Calculated properties

Calculations on monoclinic Sn2SiGe5 (#8) (+3% (001) biaxial strain, out-of-plane dimension fixed) with PET-MAD-S 1.6 (machine-learned potential) (remark: without LO-TO splitting) yield a highest zone-center phonon frequency of 349 cm⁻¹.
Calculations on orthorhombic Be2CdS2Se (#44) (+1.6% strain along [100], no Poisson relaxation) with r2SCAN yield a mean distance to the nearest neighbour of 2.205 Å, a shortest distance from Se to its first shell of neighbours of 2.245 Å and a longest distance from Se to its first shell of neighbours of 2.245 Å.
Calculations on rhombohedral RhNaF6 (#148) with HISS yield a calculated band gap of 2.98 eV.
Calculations on InAlGe2 (P4/mmm) with PBEsol yield a resistivity times mean free path, ρλ (in the basal plane) of 6.378 10⁻¹⁶ Ω m² and a resistivity times mean free path, ρλ (along c) of 11.74 10⁻¹⁶ Ω m².
With PET-OMat-S (machine-learned potential), we obtain for AuAgZn2 (Fm-3m) a formation energy of -0.16 eV per atom.
With r2SCAN, we obtain for tetragonal Ta2ZrHfGe2 (#107) (uniaxial strain ∥ [110]: -0.5%) (remark: without LO-TO splitting) a highest zone-center phonon frequency of 245 cm⁻¹.
With HSE06, we obtain for monoclinic WNbTa4 (#12) (biaxially strained by -1.6% in the (010) plane) a density of states within about 0.2 eV of the Fermi level of 0.893 states/eV per atom, an energy relative to the unstrained cell of 9.297 meV/atom and a mean in-plane stress, positive in tension of -5.352 GPa.
Calculations on trigonal Mo4Ta2Nb3 (#164) with MACE-MPA-0 (machine-learned potential) yield a lowest optical phonon at the zone centre (negative if imaginary) of 107.3 cm⁻¹.
With GW (G0W0@r2SCAN), we obtain for SnSi3 (P3m1) (-2% uniaxial strain along [0001]) (remark: doubtful) a calculated band gap of 0.53 eV.
Calculations on orthorhombic RhYC2 (#38) (+2% strain along [010], no Poisson relaxation) with LDA yield a density of states within about 0.2 eV of the Fermi level of 0.193 states/eV per atom.
Calculations on triclinic NbZnLaCaO6 (#1) with r2SCAN yield a lowest optical phonon at the zone centre (negative if imaginary) of 55.77 cm⁻¹, a mean electronic relative permittivity of 4.699 and a long-wavelength refractive index (mean over directions) of 2.168.
Calculations on Au4Ag2ZnCd (I4/mmm) with r2SCAN yield a volume of 17.3 Å³ per atom.
With PET-MAD-S 1.6 (machine-learned potential), we obtain for trigonal Rb6Te2SeS (#143) a shear modulus (Hill average) of 8.88 GPa, a Young's modulus (Hill average) of 22.33 GPa, an elastic constant C11 of 26.32 GPa, an elastic constant C12 of 10.30 GPa, an elastic constant C13 of 9.76 GPa and an elastic constant C33 of 25.92 GPa.
Calculations on hexagonal Zn3Cu2Sc3 (#189) with r2SCAN+SOC yield a density of states within about 0.2 eV of the Fermi level of 0.770 states/eV per atom.
Calculations on orthorhombic Al2CuCo (#26) with PBEsol yield a bulk modulus of 145 GPa.
Calculations on orthorhombic InMnSi (#47) with r2SCAN yield a volume of 18.4 Å³ per atom.
With r2SCAN, we obtain for monoclinic InRb2CsBr3Cl (#6) (biaxially strained by +0.8% in the (001) plane) an energy relative to the unstrained cell of 0.230 meV/atom and a mean in-plane stress, positive in tension of 0.113 GPa.
With PBEsol+DMFT, we obtain for tetragonal Ni2Co (#139) (biaxially strained by -1% in the (001) plane) a largest lasting moment of a d shell in the paramagnet of 1.055 μB, a largest instantaneous moment of a d shell of 1.677 μB and a mass enhancement of the quasiparticles of 2.420.
With PBEsol, we obtain for tetragonal Ga2PtPdCa (#119) a bulk modulus of 98 GPa.
Calculations on Mg2SeS3 (Pm) with HSE06 (remark: doubtful) yield a hole mass (harmonic mean over directions) of 0.617 m_e.
Calculations on Al8CoPtNi2 (C2/m) with PET-OMat-S (machine-learned potential) (remark: doubtful: the cell and its end members may not have kept one structure) yield an energy of mixing from Al4PtNi and Al4CoNi in the Cmmm structure of 33.39 meV/atom.
Calculations on trigonal CdYCsBr6 (#149) with r2SCAN yield a mean electron effective mass of 0.72 electron masses.
Calculations on trigonal Zn2Pt2YSr (#164) with BEEF-vdW yield a shear modulus (Hill average) of 19.24 GPa, a Young's modulus (Hill average) of 52.43 GPa, an elastic constant C11 of 106.8 GPa, an elastic constant C12 of 75.60 GPa, an elastic constant C13 of 44.59 GPa and an elastic constant C33 of 66.39 GPa.
With PBEsol, we obtain for fcc yttrium (#225) a density of states within about 0.4 eV of the Fermi level of 1.541 states/eV per atom, a shear modulus (Hill average) of 24.46 GPa, a Young's modulus (Hill average) of 61.38 GPa, an elastic constant C11 of 61.20 GPa, an elastic constant C12 of 31.99 GPa and an elastic constant C44 of 34.54 GPa. In experiments on Y (hcp, P63/mmc), the Young's modulus is 63.6 GPa. In experiments on Y (α, P63/mmc), the shear modulus is 25.5 GPa.